Computed values

AlIn2Sb3 (I4/mmm), +1.5% uniaxial strain parallel to [110] | MACE-MPA-0 (machine-learned potential) | E_strained − E_unstrained 1.860 meV atom⁻¹ | applied uniaxial stress (σ > 0 for tension) 1.420 GPa
GaAl5In2Te4S4 (Cm), under biaxial strain of +3.6% in the (100) plane | r2SCAN+D3(BJ) | E_strained − E_unstrained 19.68 meV atom⁻¹ | mean biaxial stress (tension positive) 3.037 GPa
Al4Pt2WTi (Pmm2), -3% (001) biaxial strain, out-of-plane dimension fixed | EAM (force field) | E_strained − E_unstrained 30.00 meV atom⁻¹ | mean biaxial stress (tension positive) -10.69 GPa
hexagonal lanthanum oxysulfide (P-3m1), under biaxial strain of +1.5% in the (0001) plane | r2SCAN | E_strained − E_unstrained 4.684 meV atom⁻¹ | mean biaxial stress (tension positive) 2.568 GPa
palmierite-type strontium orthovanadate, under biaxial strain of +3% in the (0001) plane | PBEsol | E_strained − E_unstrained 8.789 meV atom⁻¹ | mean biaxial stress (tension positive) 3.451 GPa
Cd5S4Se (R3m), +1% (0001) biaxial strain, out-of-plane dimension fixed | Stillinger-Weber (force field) | E_strained − E_unstrained 2.398 meV atom⁻¹ | mean biaxial stress (tension positive) 1.462 GPa
WNb5C3N3 (P3m1), under biaxial strain of -2.25% in the (10-10) plane | PET-OMAD-S (machine-learned potential) | E_strained − E_unstrained 22.59 meV atom⁻¹ | mean biaxial stress (tension positive) -15.75 GPa
C14H18Au2Cl4N2 (C2/m), under biaxial strain of +0.75% in the (001) plane | r2SCAN+D3(BJ) | E_strained − E_unstrained 0.113 meV atom⁻¹ | mean biaxial stress (tension positive) 0.230 GPa
33R-silicon carbide, +2.4% (10-10) biaxial strain, out-of-plane dimension fixed | PET-OMAD-S (machine-learned potential) | E_strained − E_unstrained 19.61 meV atom⁻¹ | mean biaxial stress (tension positive) 12.04 GPa
Ti2Ca3O7 (Cmc21), under biaxial strain of +1.5% in the (001) plane | PET-OMAD-S (machine-learned potential) | E_strained − E_unstrained 4.151 meV atom⁻¹ | mean biaxial stress (tension positive) 3.667 GPa
W2TaHfC4 (C2/m), under biaxial strain of +1.6% in the (001) plane | PET-OMat-S (machine-learned potential) | E_strained − E_unstrained 10.87 meV atom⁻¹ | mean biaxial stress (tension positive) 9.602 GPa
HFeOSe (Pm), -1% biaxial strain in the (010) plane | PET-OMat-S (machine-learned potential) (remark: doubtful: it relaxed to a cell whose proportions differ from the given one's by over 8%) | E_strained − E_unstrained 0.441 meV atom⁻¹ | mean biaxial stress (tension positive) -0.476 GPa